Simulation summary

P transport along the coincidence interface of Rh(111) with SiO2(0001) (α-quartz, O-terminated), periodic interface cell with 13:4 surface cells, 13.9° between the lattices, SiO2 strain -1.5% × -1.5%
functional: RPBE
remark: the same calculation in r2SCAN missed its lab check; an idealized interface; metastable, as the host can rebuild around the defect
relative energy of the P interstitial or interstitialcy, referenced to the most stable P state there: 0.00 eV